Co2PtNiAlSi (I212121), -1.5% biaxial strain in the (100) plane, other dimensions held by hybrid DFT (HSE06) -> theoretical band gap 0.00 eV